Computed values

monoclinic Ag₂Al₂SSe₃ (C2), +1.2% uniaxial strain parallel to [100] | LDA | strain energy Es 0.461 meV/atom | σ (uniaxial, tension positive) 0.576 GPa
tetragonal KHI₂ (I4/mcm), -1.5% equibiaxial strain in (001) | r2SCAN | a 7.924 Å | length of lattice vector c 8.755 Å | crystal density 3.551 g/cm3 | average nearest-neighbour interatomic distance 2.348 Å | min. K–1NN distance 3.666 Å | largest K–ligand distance in the first coordination shell 3.666 Å
orthorhombic CaPdGa₂Si (Imm2) | PET-OMat-S (machine-learned potential) | bulk modulus B0 73 GPa
trigonal Sn₃SSeTe (P3m1) | PBEsol | enthalpy of formation -0.39 eV/atom
2H-AgAlO₂, -1.5% equibiaxial strain in (112̄0) | GAM | strain energy Es 6.216 meV/atom | average in-plane stress (tensile positive) -5.510 GPa
rhombohedral MgTa₂C (R3̄m) | PBEsol | enthalpy of formation -0.30 eV/atom
Sc3ZrCu2 (P4/mmm), +2.4% biaxial strain in the (001) plane | r2SCAN | a 3.303 Å | length of lattice vector c 10.84 Å | crystal density 4.958 g/cm3 | average nearest-neighbour interatomic distance 2.896 Å | min. Cu–1NN distance 2.828 Å | largest Cu–ligand distance in the first coordination shell 2.834 Å
rhombohedral Cd₂Sc₂O₅ (R3m) | r2SCAN | enthalpy of formation -2.57 eV/atom